| Crystal | Space group | System | Method | Remark | Result |
|---|---|---|---|---|---|
| Ga2Sn2S5 | Pna21 | temperature: 300 | PBEsol | - | lattice thermal conductivity in its best direction at 300 K by the Boltzmann equation in PBEsol 1.19 W/(m K); mean lattice thermal conductivity with one isotope of each element at 300 K by the Boltzmann equation in PBEsol 1.05 W/(m K); share of the heat-carrying phonons' scattering that is by four-phonon collisions at 300 K by the Boltzmann equation in PBEsol 11.5 %; free path beyond which half of the heat is carried at 300 K by the Boltzmann equation in PBEsol 29.9 nm; lattice thermal conductivity along a at 300 K by the Boltzmann equation in PBEsol 0.86 W/(m K); lattice thermal conductivity along b at 300 K by the Boltzmann equation in PBEsol 1.06 W/(m K) |
| sulvanite NbCu3Te4 | - | temperature: 300 | PBEsol | - | lattice thermal conductivity in its best direction at 300 K by the Boltzmann equation in PBEsol 5.53 W/(m K); mean lattice thermal conductivity with one isotope of each element at 300 K by the Boltzmann equation in PBEsol 5.64 W/(m K); share of the heat-carrying phonons' scattering that is by four-phonon collisions at 300 K by the Boltzmann equation in PBEsol 10.4 %; free path beyond which half of the heat is carried at 300 K by the Boltzmann equation in PBEsol 78.1 nm; lattice thermal conductivity along a at 300 K by the Boltzmann equation in PBEsol 5.53 W/(m K); lattice thermal conductivity along b at 300 K by the Boltzmann equation in PBEsol 5.53 W/(m K) |
| CdAg2GeS4 | Pna21, no. 33 | temperature: 300 | PBEsol | - | lattice thermal conductivity in its best direction at 300 K by the Boltzmann equation in PBEsol 0.77 W/(m K); mean lattice thermal conductivity with one isotope of each element at 300 K by the Boltzmann equation in PBEsol 0.69 W/(m K); share of the heat-carrying phonons' scattering that is by four-phonon collisions at 300 K by the Boltzmann equation in PBEsol 23.0 %; free path beyond which half of the heat is carried at 300 K by the Boltzmann equation in PBEsol 36.6 nm; lattice thermal conductivity along a at 300 K by the Boltzmann equation in PBEsol 0.60 W/(m K); lattice thermal conductivity along b at 300 K by the Boltzmann equation in PBEsol 0.70 W/(m K) |
| 8H-TaCrBa2O6 | - | temperature: 300 | PBEsol | without scattering by spins | lattice thermal conductivity in its best direction at 300 K by the Boltzmann equation in PBEsol 5.40 W/(m K); mean lattice thermal conductivity with one isotope of each element at 300 K by the Boltzmann equation in PBEsol 5.27 W/(m K); lattice thermal conductivity along a at 300 K by the Boltzmann equation in PBEsol 5.40 W/(m K); lattice thermal conductivity along b at 300 K by the Boltzmann equation in PBEsol 5.40 W/(m K); lattice thermal conductivity along c at 300 K by the Boltzmann equation in PBEsol 4.86 W/(m K) |
| rock-salt YN | Fm-3m | temperature: 300 | PBEsol | without scattering by electrons | lattice thermal conductivity in its best direction at 300 K by the Boltzmann equation in PBEsol 21.09 W/(m K); mean lattice thermal conductivity with one isotope of each element at 300 K by the Boltzmann equation in PBEsol 21.09 W/(m K); lattice thermal conductivity along a at 300 K by the Boltzmann equation in PBEsol 21.09 W/(m K); lattice thermal conductivity along b at 300 K by the Boltzmann equation in PBEsol 21.09 W/(m K); lattice thermal conductivity along c at 300 K by the Boltzmann equation in PBEsol 21.09 W/(m K) |